DFT results

DFT (r2SCAN) gives BaPd2S4 (P21/m) a G of 21 GPa and a Young's modulus E of 56 GPa.
r2SCAN+rVV10 gives Ag8Sn3WTe4S8 (Cm) a G of 12 GPa and a Young's modulus E of 33 GPa.
DFT-PBEsol predicts that Ca2SnO4 (Pbam) has a G of 67 GPa and a Young's modulus E of 172 GPa.
DFT (r2SCAN) predicts that CdInSbTe (R3m) has a G of 18 GPa and a Young's modulus E of 48 GPa.
r2SCAN+D4 gives Zn2Si2As3P (C2) a G of 52 GPa and a Young's modulus E of 129 GPa.
r2SCAN+rVV10 gives ScSbO4 (Pbcn) a G of 83 GPa and a Young's modulus E of 214 GPa.
DFT (r2SCAN) predicts that perovskite TmVO3 has a G of 96 GPa and a Young's modulus E of 249 GPa.
DFT (r2SCAN) gives Nb3AuZn (P213) a G of 71 GPa and a Young's modulus E of 187 GPa.
DFT (r2SCAN) gives GdCu4In (F-43m) a G of 54 GPa and a Young's modulus E of 141 GPa.
DFT (r2SCAN) gives EuOs2P2 (I4/mmm) a G of 60 GPa and a Young's modulus E of 149 GPa.
r2SCAN+rVV10 gives In3SbTe3 (Cm) a G of 15 GPa and a Young's modulus E of 38 GPa.
DFT (r2SCAN) gives RhAs2 (P21/c) a G of 92 GPa and a Young's modulus E of 228 GPa.
DFT (r2SCAN) predicts that MnCoNiSn (P4/nmm) has a G of 73 GPa and a Young's modulus E of 190 GPa.
DFT (r2SCAN) gives Ba2VN3 (Cmce) a G of 34 GPa and a Young's modulus E of 88 GPa.
DFT (r2SCAN) predicts that Fe3Ni8 (C2/m) has a G of 96 GPa and a Young's modulus E of 249 GPa.
r2SCAN+rVV10 gives Ca2AgZn3 (Cm) a G of 23 GPa and a Young's modulus E of 60 GPa.